| Formula | Symmetry | System | Functional | Remark | Result |
|---|---|---|---|---|---|
| Be2SbI | P3m1 | - | PBE+D3(BJ) | doubtful: the gap is so narrow that the bands may be inverted | direction-averaged hole mass m_h (harmonic mean) 0.352 m_e |
| PtZrP₂F₂ | No. 6 | - | PBE+D3(BJ) | - | density ρ 5.952 g/cm3; mean nearest-neighbour (NN) spacing 2.158 Å; cell length a 4.605 Å; unit-cell parameter b 3.607 Å; unit-cell edge length c 6.492 Å; lattice angle β of the conventional cell 92.02 ° |
| SnTiSr₂O₆ | No. 87 | -2.4% isotropic strain within the (001) plane | GGA-PBE | - | (001) out-of-plane strain 1.889 % |
| Ti₂HfSiO₈ | No. 12 | - | HSE | - | calculated smallest valence-to-conduction band gap at the same k-point 3.441 eV |